Calculated properties

Q: What does HSE06 give for monoclinic SrCaMgTeO6 (Cm, monoclinic)?
A: The calculated direct band gap is 4.985 eV.